Pd2PtAu2Ag (space group #38); TPSS (remark: doubtful: it includes the strain energy of another functional's geometry); mixing energy relative to Pt3Au2Ag and Pd3Au2Ag in the Amm2 structure -0.394 meV atom⁻¹